Computed values

crystal	space group	theory	result
PbCdSn2Se4	#139	SevenNet-0 (machine-learned potential)	average volume per atom 27 Å3/atom
ZrFeRh4	F-43m	DFT (PBEsol)	average volume per atom 15 Å3/atom
sulfurous anhydride	#41	DD-r2SCANH	calculated Eg^dir 7.941 eV
BaLi4Sb2	#166	HSEsol	calculated electronic band gap 1.0 eV